Simulation summary

Task: estimate the r²SCAN+rVV10//rev-vdW-DF2 result for SiH₄* → SiH₃* + H* on Ni/Si-terminated NiSi(111) with 1.3 iPr-amd per nm² (1.54 nm² cell, iPr-amd: N,N'-diisopropylacetamidinate) (remark: the same calculation in rev-vdW-DF2 missed its lab check on clean surfaces' barriers; no saddle was found on the path; the clean surface's cell may differ in width; the clean surface's value is doubtful; it binds differently on the clean surface; the top lies below the separated reactants or products).
Answer: ΔE_max of the proposed path (covered − clean surface, gas-phase reference) -0.39 eV